Task: estimate the HSE06 with spin–orbit coupling result for holes in the valence band of tetragonal ZnSr₂Te₂F₂ [P4̄m2].
Answer: Seebeck coefficient at 600 K and a carrier concentration of 1e+18 cm⁻³ 646 μV/K, Seebeck coefficient at 600 K and a carrier concentration of 1e+19 cm⁻³ 449 μV/K, Seebeck coefficient at 600 K and a carrier concentration of 1e+20 cm⁻³ 267 μV/K and Seebeck coefficient at 600 K and a carrier concentration of 1e+21 cm⁻³ 135 μV/K

Task: estimate the HSE06 with spin–orbit coupling result for holes in the valence band of monoclinic TlAlF₄ (thallium tetrafluoroaluminate) [C2/c] (remark: The holes are so heavy that they may hop rather than move in bands, which the calculation assumes).
Answer: Seebeck coefficient at 600 K and a carrier concentration of 1e+18 cm⁻³ 843 μV/K, Seebeck coefficient at 600 K and a carrier concentration of 1e+19 cm⁻³ 645 μV/K, Seebeck coefficient at 600 K and a carrier concentration of 1e+20 cm⁻³ 446 μV/K and Seebeck coefficient at 600 K and a carrier concentration of 1e+21 cm⁻³ 245 μV/K

Task: estimate the r2SCAN with spin–orbit coupling result for n-type conduction in andalusite-type Al₂GeO₅.
Answer: Seebeck coefficient at 600 K and a carrier concentration of 1e+18 cm⁻³ -473 μV/K, Seebeck coefficient at 600 K and a carrier concentration of 1e+19 cm⁻³ -278 μV/K and Seebeck coefficient at 600 K and a carrier concentration of 1e+20 cm⁻³ -110 μV/K

Task: estimate the HSE06 with spin–orbit coupling result for n-type conduction in orthorhombic Sr₂PO₃N [Pnma].
Answer: Seebeck coefficient at 600 K and a carrier concentration of 1e+18 cm⁻³ -489 μV/K, Seebeck coefficient at 600 K and a carrier concentration of 1e+19 cm⁻³ -293 μV/K and Seebeck coefficient at 600 K and a carrier concentration of 1e+20 cm⁻³ -121 μV/K